Computed values

compound  symmetry  case  functional  remark  result
GeSi₂O₆  C2, no. 5  -  PBE  -  shortest distance from O to its first shell of neighbours 1.638 Å; longest distance from O to its first shell of neighbours 1.769 Å
Na₂CaSnO₄  C2/m, no. 12  -  PBEsol  -  shortest distance from O to its first shell of neighbours 2.069 Å; longest distance from O to its first shell of neighbours 2.627 Å
TaVO₅  P2₁/m, no. 11  strained +3.6% in shear between [100] and [010]  PBE+D3(BJ)  -  shortest distance from O to its first shell of neighbours 1.584 Å
SnSi2O6  C2  -  PBEsol  -  shortest distance from O to its first shell of neighbours 1.624 Å; longest distance from O to its first shell of neighbours 1.638 Å
Ta₃VO₁₀  Amm2, no. 38  strained +4.5% in shear between [001] and [100]  PBEsol  doubtful  shortest distance from O to its first shell of neighbours 1.675 Å
Ba₃ZrTi₂O₉  P4mm, no. 99  (001) biaxial strain, ε = +2%  PBEsol  doubtful  shortest distance from O to its first shell of neighbours 1.915 Å
GeSiN₂O  Cc, no. 9  -  PBE  -  shortest distance from O to its first shell of neighbours 1.638 Å; longest distance from O to its first shell of neighbours 1.780 Å
WMo₃O₁₂  Pm, no. 6  -  rev-vdW-DF2  -  shortest distance from O to its first shell of neighbours 1.680 Å; longest distance from O to its first shell of neighbours 1.955 Å
SiCO₄  P2₁, no. 4  -  PBEsol  -  shortest distance from O to its first shell of neighbours 1.370 Å; longest distance from O to its first shell of neighbours 1.633 Å
Sn2GeSiO8  Pm  -  PBEsol  -  shortest distance from O to its first shell of neighbours 1.759 Å; longest distance from O to its first shell of neighbours 2.278 Å
AgAsO3  C2/c  -  PBE  -  shortest distance from O to its first shell of neighbours 1.668 Å; longest distance from O to its first shell of neighbours 1.805 Å
tantalum(V) oxide  Cm, no. 8  -  r²SCAN  -  shortest distance from O to its first shell of neighbours 1.861 Å
WMoO₆  Pm, no. 6  -  rVV10  -  shortest distance from O to its first shell of neighbours 1.686 Å; longest distance from O to its first shell of neighbours 1.970 Å
MgCd₂Zn₃O₆  P3m1, no. 156  (0001) biaxial strain, ε = +1%  LDA  doubtful  shortest distance from O to its first shell of neighbours 1.913 Å
LiOH  R3m  -4.5% uniaxial strain along [0001], other dimensions held  PBEsol  doubtful  shortest distance from O to its first shell of neighbours 0.983 Å; longest distance from O to its first shell of neighbours 0.983 Å
β-cupric pyrophosphate  C2/m, no. 12  -  PBEsol  -  shortest distance from O to its first shell of neighbours 1.520 Å; longest distance from O to its first shell of neighbours 1.581 Å
InNbO4  P2/c  -  PBE  -  shortest distance from O to its first shell of neighbours 1.895 Å; longest distance from O to its first shell of neighbours 2.168 Å
HAlO2  Cmc21  +1.6% biaxial strain in the (010) plane  PBE+D3(BJ)  doubtful  shortest distance from O to its first shell of neighbours 1.013 Å
ZrTi3O8  C2/m  -  LDA  -  shortest distance from O to its first shell of neighbours 1.921 Å; longest distance from O to its first shell of neighbours 2.065 Å
Ti2SnO6  C2  -  r²SCAN  -  shortest distance from O to its first shell of neighbours 1.807 Å; longest distance from O to its first shell of neighbours 1.944 Å
TiV3O8  P2/m  -  r²SCAN  -  shortest distance from O to its first shell of neighbours 1.881 Å; longest distance from O to its first shell of neighbours 2.004 Å
α-tricadmium tellurate  -  -  PBEsol  -  shortest distance from O to its first shell of neighbours 1.935 Å; longest distance from O to its first shell of neighbours 1.965 Å
BaTiO₂S  Pm, no. 6  -  PBE  -  shortest distance from O to its first shell of neighbours 1.741 Å; longest distance from O to its first shell of neighbours 1.958 Å
K3TaNb2O9  Cm  -  PBEsol  -  shortest distance from O to its first shell of neighbours 1.896 Å; longest distance from O to its first shell of neighbours 2.114 Å